Task: estimate the r²SCAN+rVV10 result for TbSb3Te6 (P21/m).
Answer: density 6.43 g/cm³ and energy above competing phases 29 meV/atom

Q: What does r²SCAN+rVV10 give for Ag2HgSiSe4 (Pc)?
A: The density is 6.24 g/cm³, the energy above competing phases is 14 meV/atom and the cohesive energy is 3.14 eV/atom.

Task: estimate the DFT (r2SCAN) result for CsCl-type GdAl (Pm-3m).
Answer: density 6.37 g/cm³, energy above competing phases 71 meV/atom, cohesive energy 4.21 eV/atom and states at Fermi level 0.20 per eV per atom
As measured, it has a density of 5.937 g/cm³ (cubic, X-ray density).

Task: estimate the r²SCAN+U result for Na2NiTiO4 (P2/m).
Answer: density 4.30 g/cm³ and energy above competing phases 12 meV/atom
When Na2NiTiO4 (NaFeO2 type, R-3m) is measured, the density is 4.29 g/cm³ (X-ray density).